Calculated properties

We ran r2SCAN+U on Al7 Cr7 Hf1 O48 Sb8 Tl1 (C2, #5) (remark: the magnetic order is undecided) and found that its net magnetic moment μ is 0.19 μB per atom.
When O1 Zr2 (P-3m1, #164) is calculated with r²SCAN, the density is 6.83 g cm⁻³, the formation energy ΔEcp relative to the most competing phases is 73 meV per atom, the cohesive energy of the solid is 6.65 eV/atom and the N(EF) is 0.28 per eV per atom.
We ran r²SCAN on C2 Sn2 Ta3 (R-3m, #166) and found that its formation energy from the elements is -0.36 eV/atom.
When Hf22 Li1 Rb7 Te48 (P1, #1) is calculated with r2SCAN+rVV10, the computed band gap is 0.13 eV.